With HSE06, we obtain for Al on Si's site with added H near the interface of nitrided SiO2 on the polar faces of 4H-SiC (3.1 Å into the 4H-SiC from interface 1, the Si face, (0001), of 4H-SiC against nitrided SiO2) (remark: one site in one model) a net spin magnetic moment in charge state 0 of 0.00 μ_B.
With HSE06, we obtain for free-standing MoSi₂N₄ monolayer with Re at the Mo site (remark: a carrier spreads over the cell; such sites, shapes and spins missed their lab check) a N_↑ − N_↓ (q = 0) of 1 μ_B, a shortest Re–N bond length, charge state 0 of 2.05 Å and a QB(Re) at q = 0 of 1.72 e.
With HSE06, we obtain for a Ga vacancy with added H near the interface of amorphous SiO2 on amorphous InGaZnO4 (2.6 Å into the amorphous InGaZnO4 from interface 1) (remark: one site in one model) a net spin magnetic moment in charge state +2 of 0.00 μ_B, a d_min of the H atom (bond to O, q = +2) of 0.970 Å and an intrinsic atomic orbital (IAO) partial charge of H in charge state +2 of 0.39 e.
With HSE06, we obtain for an O vacancy with added S near the interface of amorphous Al2O3 on amorphous InGa3Zn2O8 (0.3 Å into the amorphous InGa3Zn2O8 from interface 1) (remark: one site in one model) a net spin magnetic moment in charge state +4 of 0.00 μ_B, a d_min of the S atom (bond to O, q = +4) of 1.533 Å and an intrinsic atomic orbital (IAO) partial charge of S in charge state +4 of 1.02 e.